{"formula": "the aqueous cleavage of the Zr-O bond of Zr(OH)3-OZr(OH)3 (a cluster model of ZrO2) by HF2⁻", "case": "6 further explicit waters, etchant at 1 mol/L, a path on which the metal first binds the new group", "xc": "r2SCAN-D4/SMD//B3LYP-D4", "remark": "this method missed its lab check; the metal has fewer neighbors than in many solids, so may react far more easily than its film; the metal may hold too few waters; ωB97M-V's barriers on metals are below measured ones; forms with a further bridge, which can be much lower, were left out", "Δ‡G at 25 °C (greatest increase from the reactants or any preceding local minimum) [kJ/mol]": 51.9, "log10 of the pseudo-first-order Eyring rate constant per bond in s⁻¹ at 25 °C and 1 mol/L etchant": 3.7}
{"formula": "the aqueous oxidation of the Si-H bond of Si(SiH3)(OH)2-H (a cluster model of silicon) by H2SO5", "case": "3 further explicit waters, etchant at 1 mol/L, its parts already together, multistep oxidation", "xc": "LC-ωPBE-D3(BJ)/SMD//B3LYP-D4", "remark": "this method missed its lab check", "Δ‡G at 25 °C (greatest increase from the reactants or any preceding local minimum) [kJ/mol]": 107.8, "log10 of the pseudo-first-order Eyring rate constant per bond in s⁻¹ at 25 °C and 1 mol/L preassociated etchant": -6.1}
{"formula": "oxidation of the Si-Si bond in the SiF3-SiF3 cluster (a model for silicon) by the HO2⁻ anion in aqueous medium", "case": "1 M etchant, 3 extra explicit solvent waters, competing path to the lowest found, oxidation in multiple steps", "xc": "ωB97M-V/SMD//B3LYP-D4", "remark": "this method missed its lab check", "Δ‡G at 25 °C (greatest increase from the reactants or any preceding local minimum) [kJ/mol]": 32.6}
{"formula": "breaking by HF2⁻ in the presence of NH4⁺, in water, of the Si-Si bond of an edge SiF2-Si on a ten-atom silicon cage capped with H (a (100)-face cluster model of silicon)", "case": "with 3 extra waters treated explicitly, 1 mol L⁻¹ preassembled etchant, via an associative path other than the lowest path identified", "xc": "ωB97M-V/SMD//B3LYP-D4", "remark": "this method missed its lab check; rough, as a constrained structure stands in for a saddle", "Δ‡G at 25 °C (greatest increase from the reactants or any preceding local minimum) [kJ/mol]": 47.6}
{"formula": "aqueous cleavage of the Si-O bond of Si(CH3)2-O in the ring Si(CH3)2O(SiH2O) (a cluster model of a low-k organosilicate) by F⁻", "case": "3 additional explicit water molecules, 1 M etchant, associative mechanism", "xc": "ωB97M-V/SMD//B3LYP-D4", "remark": "this method missed its lab check", "Δ‡G at 25 °C (greatest increase from the reactants or any preceding local minimum) [kJ/mol]": 34.7, "log10 of the pseudo-first-order Eyring rate constant per bond in s⁻¹ at 25 °C and 1 mol/L etchant": 6.7, "per-bond log_10(k_TST/L mol⁻¹ s⁻¹) at 25 °C in the dilute limit": 6.7}
{"formula": "Ge(GeH3)2(OH)-GeH3 + H2O2 reaction in water (Ge–Ge bond oxidation, Ge cluster model)", "case": "1 M etchant, 3 extra explicit solvent waters, competing path to the lowest found, oxidation in multiple steps", "xc": "r2SCAN-D4/SMD//B3LYP-D4", "remark": "this method missed its lab check; ωB97M-V's barriers for Ge and SiGe are far above those from measured etch rates", "Δ‡G at 25 °C (greatest increase from the reactants or any preceding local minimum) [kJ/mol]": 137.8}
{"formula": "Si-O bond breaking in silicon oxynitride (modeled by the cluster Si(OH)3-OSi(NH2)3) by H2O with assistance from H3PO4 in aqueous solution", "case": "associative alternative to the lowest reaction path identified, at 1 M etchant with 3 more explicit waters", "xc": "r2SCAN-D4/SMD//B3LYP-D4", "remark": "this method missed its lab check", "Δ‡G at 25 °C (greatest increase from the reactants or any preceding local minimum) [kJ/mol]": 78.1}
{"formula": "aqueous cleavage of the Si-Si bond of SiH-Si at a corner of a ten-atom cage cut from silicon and capped with H, as on a (111) face (a cluster model of silicon) by water (helped by NH3)", "case": "microsolvated by 3 additional H2O, c(etchant) = 1 mol/L, direct path without an adduct", "xc": "r2SCAN-D4/SMD//B3LYP-D4", "remark": "this method missed its lab check", "Δ‡G at 25 °C (greatest increase from the reactants or any preceding local minimum) [kJ/mol]": 73.7, "log10 of the pseudo-first-order Eyring rate constant per bond in s⁻¹ at 25 °C and 1 mol/L etchant": -0.1}